rhombohedral RbTlI2 (R3m), Hg at the Tl position, 1-in-7 replacement by DFT-LDA (remark: doubtful: it includes the strain energy of another functional's geometry) -> substitution energy 1.73 eV
Ti2CF2 MXene, isolated sheet, 1-layer slab by HSE06+D3(BJ) (remark: doubtful: it includes the strain energy of another functional's geometry) -> formation energy -2.21 eV per atom
trigonal Y3AsTe2 (P-3m1), La at the Y position (next to 3 As and 3 Te), 1-in-12 replacement by TM (remark: doubtful: it includes the strain energy of another functional's geometry) -> substitution energy -0.18 eV
Ba2BiTaO6 (R-3), Zr substituting for Ta, 1 in 4 by DFT-LDA (remark: doubtful) -> total spin magnetic moment of the cell 0.394 μB, largest on-site spin moment 0.026 μB
Au5Zn2Ga2 (C2/m), (100) surface, 13.8 Å film by DFT (PBEsol) -> average DOS within approximately ±0.2 eV of the Fermi level 0.338 states/eV per atom
LiNd2O3H (Immm) by DFT (PBEsol) -> V/N 11.1 Å^3/atom
tetragonal Y2HfPt3Si4 (P-4m2), Ni at the Pt position (8-fold site), 1-in-9 replacement by BLYP -> average DOS within approximately ±0.4 eV of the Fermi level 0.375 states/eV per atom
hexagonal AgGa3Al (P6_3mc), (10-10)-oriented surface, d_slab = 5.1 Å by HSE06 hybrid DFT (remark: doubtful) -> average DOS within approximately ±0.2 eV of the Fermi level 0.309 states/eV per atom
C54-TiSi2, Cd at the Ti position, 1-in-12 replacement by HSE06 hybrid DFT (remark: doubtful: it includes the strain energy of another functional's geometry) -> substitution energy 4.49 eV
tetragonal ScCoNiGe2 (I-4m2), (100)-oriented surface, d_slab = 5.7 Å by PET-OMat-S (machine-learned potential) -> γ_surf 1.59 J m⁻²
monoclinic InAl5As6 (Pm) by PET-MAD-S 1.6 (machine-learned potential) -> Hill-averaged shear modulus GH 36.74 GPa, polycrystalline Young's modulus (Hill) 92.84 GPa, maximum zone-centre phonon frequency ω_max of the modelled cell 377.4 cm⁻¹, ν_VRH 0.264, empirical Vickers hardness estimate 5.548 GPa, vL (polycrystal) 5.300 km s⁻¹
Ta2S, P substituting for S in a sheet, 1 in 8 by r2SCAN meta-GGA (remark: doubtful) -> workfunction 4.03 eV
cubic TiNb3 (Fm-3m) by v2-sregTM -> average DOS within approximately ±0.4 eV of the Fermi level 1.655 states/eV per atom
full-Heusler HfNi2Sn, Ti at the Hf position, 1-in-8 replacement by PET-MAD-S 1.6 (machine-learned potential) -> substitution energy 0.24 eV
CuSnSbSe3 (P21/m), (010) surface, 8.0 Å film by HSE12s -> IP 5.32 eV
orthorhombic Ga3Al2P3Sb2 (Imm2), (100)-oriented surface, d_slab = 6.1 Å by HISS -> theoretical band gap Eg 1.06 eV
rhombohedral ordered HfGa0.5Al1.5 (R-3m) by LDA (VWN) -> average DOS within approximately ±0.4 eV of the Fermi level 0.368 states/eV per atom
monoclinic YScGe2O7 (C2), neutral Ge vacancy, 33-atom host supercell by DFT-LDA -> total spin magnetic moment of the cell 4 μB, largest on-site spin moment 0.881 μB
La3CuAl3Si2 (P31m), neutral Cu interstitial, 27-atom cell, from the pure elements by MS0 (remark: doubtful: it includes the strain energy of another functional's geometry) -> formation enthalpy 1.32 eV
Sc3Au2Cu (P4/mmm), (101) surface, 12.6 Å film by MVS -> average DOS within approximately ±0.2 eV of the Fermi level 0.600 states/eV per atom
hexagonal Ti2MoC2Si (P6_3mc), neutral Si on the C site (next to 3 Mo and 3 Ti), 48-atom cell, μi = μi(pure element) by PET-OMAD-S (machine-learned potential) -> formation enthalpy 2.95 eV
hexagonal Ti2SnN (P6_3/mmc), (11-20)-oriented surface, d_slab = 4.7 Å by DFT (PBEsol) -> γ_surf 1.81 J m⁻²
4H-ZnS, Pb at the Zn position (site 1 of 2), 1-in-16 replacement by r²SCAN+rVV10 -> substitution energy 2.32 eV
tetragonal Ga4PAsSb2 (I-4), S at the P position, 1-in-4 replacement by HSE06 hybrid DFT (remark: doubtful: it includes the strain energy of another functional's geometry) -> substitution energy 0.75 eV